Simulation summary

optB88-vdW//rev-vdW-DF2 predicts that the reaction CH3C(C)CHC(CH2)CH2* + O* → CH3C(C)CC(CH2)CH2* + OH* on the Ru(10-15) surface (remark: the same calculation in rev-vdW-DF2 missed its lab check) has an activation energy relative to the separately adsorbed reactants of 1.63 eV.
r²SCAN+rVV10//rev-vdW-DF2 gives the reaction Mo(C6H6)(CO)3* + O* → Mo(C6H6)(CO)2* + CO2* on the Mo(110) surface (remark: the same calculation in rev-vdW-DF2 missed its lab check) an activation energy relative to the separately adsorbed reactants of 2.45 eV.